trigonal Ni5Au3In4 [P3m1, #156] by PET-OMat-S (machine-learned potential) => elastic stiffness c11 169.9 GPa, elastic stiffness c12 109.2 GPa, elastic stiffness c13 82.44 GPa, elastic stiffness c33 110.2 GPa, elastic stiffness c44 -0.76 GPa
β-titanium by vdW-DF2 (remark: doubtful: the cell is unstable against strain in DFT) => elastic stiffness c11 90.38 GPa, elastic stiffness c12 108.7 GPa, elastic stiffness c44 36.00 GPa
CaLa2O4 [Fd-3m], on the lattice of CaLu2O4 by SevenNet-0 (machine-learned potential) => elastic stiffness c11 123.5 GPa, elastic stiffness c12 163.7 GPa, elastic stiffness c44 -1.94 GPa
RuNiCu9Al [P3m1] by PET-OMat-S (machine-learned potential) => elastic stiffness c11 259.3 GPa, elastic stiffness c12 117.3 GPa, elastic stiffness c13 83.84 GPa, elastic stiffness c33 289.4 GPa, elastic stiffness c44 32.71 GPa
tetragonal Na2GaH5 [P4/mmm, #123] by PBEsol (remark: doubtful: the cell is unstable against strain in DFT) => elastic stiffness c11 48.34 GPa, elastic stiffness c12 1.16 GPa, elastic stiffness c13 11.85 GPa, elastic stiffness c33 85.79 GPa, elastic stiffness c44 1.08 GPa
tetragonal TiNb2Al [P4_2/mmc, #131] by PET-OMat-S (machine-learned potential) => elastic stiffness c11 118.8 GPa, elastic stiffness c12 153.2 GPa, elastic stiffness c13 106.6 GPa, elastic stiffness c33 185.4 GPa, elastic stiffness c44 27.40 GPa
trigonal Co2Cu7Sn3 [P3m1, #156] by SevenNet-0 (machine-learned potential) => elastic stiffness c11 161.9 GPa, elastic stiffness c12 121.2 GPa, elastic stiffness c13 103.8 GPa, elastic stiffness c33 176.9 GPa, elastic stiffness c44 6.29 GPa
PdAuSn4 [P4/mmm] by PET-OMat-S (machine-learned potential) => elastic stiffness c11 70.32 GPa, elastic stiffness c12 68.42 GPa, elastic stiffness c13 61.63 GPa, elastic stiffness c33 88.04 GPa, elastic stiffness c44 2.12 GPa
tetragonal Ti5Mo4Al [P4/mmm, #123] by MACE-MPA-0 (machine-learned potential) => elastic stiffness c11 207.6 GPa, elastic stiffness c12 99.10 GPa, elastic stiffness c13 107.4 GPa, elastic stiffness c33 157.9 GPa, elastic stiffness c44 -0.39 GPa
trigonal Cu2TiF6 [P-31m, #162] by PET-MAD-S 1.6+D3(BJ) (machine-learned potential) (remark: doubtful: the cell is unstable against strain in DFT) => elastic stiffness c11 95.14 GPa, elastic stiffness c12 91.38 GPa, elastic stiffness c13 90.65 GPa, elastic stiffness c33 129.3 GPa, elastic stiffness c44 -26.34 GPa
hexagonal AlAuB4 [P6/mmm, #191] by MACE-MPA-0 (machine-learned potential) (remark: doubtful: the cell is unstable against strain in DFT) => elastic stiffness c11 334.4 GPa, elastic stiffness c12 193.0 GPa, elastic stiffness c13 113.8 GPa, elastic stiffness c33 92.71 GPa, elastic stiffness c44 -816.3 GPa
tetragonal Ni8Li3ZnGe4 [I4/mmm, #139] by MACE-MPA-0 (machine-learned potential) => elastic stiffness c11 107.4 GPa, elastic stiffness c12 117.4 GPa, elastic stiffness c13 75.49 GPa, elastic stiffness c33 121.3 GPa, elastic stiffness c44 62.74 GPa
NpCuNO [P4/nmm] by MACE-MPA-0 (machine-learned potential) => elastic stiffness c11 267.3 GPa, elastic stiffness c12 81.32 GPa, elastic stiffness c13 119.5 GPa, elastic stiffness c33 299.0 GPa, elastic stiffness c44 -175.1 GPa
tetragonal FrRb2TaTe4 [I-42m, #121] by PET-MAD-S 1.6 (machine-learned potential) => elastic stiffness c11 25.28 GPa, elastic stiffness c12 4.83 GPa, elastic stiffness c13 3.82 GPa, elastic stiffness c33 23.69 GPa, elastic stiffness c44 -1.25 GPa
trigonal Sr2ZnO3 [P-3m1, #164] by SevenNet-l3i5 (machine-learned potential) (remark: doubtful: the cell is unstable against strain in DFT) => elastic stiffness c11 87.26 GPa, elastic stiffness c12 115.8 GPa, elastic stiffness c13 55.93 GPa, elastic stiffness c33 168.6 GPa, elastic stiffness c44 32.91 GPa
tetragonal Fe4Ni5 [I4/m, #87] by PBEsol (remark: doubtful: the cell is unstable against strain in DFT) => elastic stiffness c11 119.1 GPa, elastic stiffness c12 307.2 GPa, elastic stiffness c13 195.6 GPa, elastic stiffness c33 241.8 GPa, elastic stiffness c44 117.0 GPa